Simulation summary

HISS gives the (11-20) surface of MgPbSnSe3 [P3m1] (4.1 Å film) a theoretical electronic band gap of 2.81 eV.
HSE gives AgCsKSb (110) [Ama2] (10.2 Å film) a theoretical electronic band gap of 1.03 eV.
LAK gives ZrTiPd2Cu2Al2 [P-4m2] a theoretical electronic band gap of 0.00 eV.
GGA-PBEsol gives β-BMo (100) (9.4 Å film) a theoretical electronic band gap of 0.00 eV. Experimentally, bulk BMo (β, Cmcm) has a band gap of 0 eV (metallic, no gap).
HISS+SOC gives C2GaTa4Zn (11-20) [P-6m2] (6.2 Å film) a theoretical electronic band gap of 0.00 eV.
HSE predicts that Br4CsH2K [I422] has a theoretical electronic band gap of 5.49 eV.
HSE predicts that HfNiRuSi2 (100) [I-4m2] (3.8 Å film) has a theoretical electronic band gap of 0.00 eV.
HSE predicts that CuIn4Y5 (110) [P4/mmm] (4.9 Å film) has a theoretical electronic band gap of 0.00 eV.
r²SCAN gives HfTa2MoC3 [R3m] a theoretical electronic band gap of 0.00 eV.
HISS predicts that an isolated sheet of As2STe2 [P-1] (2 layers) has a theoretical electronic band gap of 0.71 eV.
GGA-PBEsol predicts that a (11-20) film of HgAsP (about 9 Å thick (on the ordered crystal's own axes), with Bi for the outermost P) has a theoretical electronic band gap of 0.00 eV.
PBEsol+DMFT predicts that BaNiSb (001) [P213] (6.8 Å film) has a theoretical electronic band gap of 0.00 eV.
GGA-PBEsol gives orthorhombic PtSi (110) (6.1 Å film) a theoretical electronic band gap of 0.00 eV. Measurements on bulk PtSi (B31, Pnma) find a band gap of 0 eV (a metal, no gap).
r2SCAN+D3(BJ) predicts that CNa (010) [Immm] (13.5 Å film) has a theoretical electronic band gap of 3.36 eV.
GGA-PBEsol predicts that AuMg2Rh (110) [P4/mmm] (11.4 Å film) has a theoretical electronic band gap of 0.00 eV.
r²SCAN gives HfNNb2 (101) [P4/nmm] (9.3 Å film) a theoretical electronic band gap of 0.00 eV.